{"compound": "tetragonal Al2Au2Y", "space_group": "I4/mmm", "system": "O_i^0 center, 25-atom cell, from the pure elements", "method": "MACE-MPA-0 (machine-learned potential)", "formation energy [eV]": -2.9}
{"compound": "LaAg2Sn", "space_group": "P63/mmc", "system": "Pb substituting for Sn, 1 in 8", "method": "r²SCAN+SOC", "density of states within about 0.4 eV of the Fermi level [states/eV per atom]": 0.578}
{"compound": "Ta2BSe2", "system": "S_Se center in a sheet, 1 in 14", "method": "DFT-PBEsol", "remark": "doubtful", "work function [eV]": 5.1}
{"compound": "triclinic BiCuSrSe3", "space_group": "P-1", "system": "V_Se^0 center (5-fold site), 36-atom cell", "method": "DFT-HSE06", "calculated widest gap near the Fermi level [eV]": 1.440, "calculated gap between filled and empty levels [eV]": 1.440}
{"compound": "WMoO6", "space_group": "Pm", "method": "PBE0@PBE", "calculated widest gap near the Fermi level [eV]": 3.804, "calculated gap between filled and empty levels [eV]": 3.804}
{"compound": "monoclinic Bi4SeTe5", "space_group": "C2/m", "system": "(010) surface, 8.7 Å film", "method": "mBEEF", "ionization potential [eV]": 5.3}
{"compound": "rhombohedral Sn4AuPt2", "space_group": "R-3m", "system": "(0001) surface, 9.2 Å film", "method": "DFT-r2SCAN", "mean distance to the nearest neighbour [Å]": 2.741, "distance between the film's outermost nuclei [Å]": 7.324, "shortest distance between two atoms [Å]": 2.704}
{"compound": "TiNb3C2As2", "space_group": "P3m1", "method": "DFT-r2SCAN", "volume [Å³ per atom]": 14}
{"compound": "rhombohedral Nb2TaTiC3", "space_group": "R3m", "method": "optB88-vdW", "density of states within about 0.4 eV of the Fermi level [states/eV per atom]": 0.459}
{"compound": "monoclinic NbZrHf2S8", "space_group": "Pm", "method": "rVV10", "formation energy [eV per atom]": -1.5}
{"compound": "monoclinic CdZnMgS2Se", "space_group": "Cc", "method": "SCAN", "remark": "doubtful: it includes the strain energy of another functional's geometry", "formation energy [eV per atom]": -1.1}
{"compound": "ZrTa3Ga2", "space_group": "Fmm2", "system": "(110) surface, 4.5 Å film", "method": "HISS", "density of states within about 0.2 eV of the Fermi level [states/eV per atom]": 0.541}
{"compound": "monoclinic Si2CN4", "space_group": "Pc", "system": "Fe_Si center, 1 in 8", "method": "r²SCANh", "calculated gap between filled and empty levels [eV]": 0.642, "net spin moment of the cell [μB]": 4, "largest spin moment on one atom [μB]": 3.895}
{"compound": "orthorhombic CrCoAs2", "space_group": "Pmn21", "method": "r²SCAN+rVV10", "net magnetic moment [μB per atom]": 0.8}
{"compound": "monoclinic titanium trisulfide", "space_group": "P21/m", "system": "Co_Ti center, 12.5% Co", "method": "rVV10", "remark": "doubtful: the moment doesn't fit the electron count, so bands are partly filled on this k-mesh", "net spin moment of the cell [μB]": 0.889, "largest spin moment on one atom [μB]": 0.415}
{"compound": "Au2Ga5", "space_group": "C2/c", "system": "(001) surface, 9.8 Å film", "method": "PBEsol+D3(BJ)", "work function [eV]": 4.3}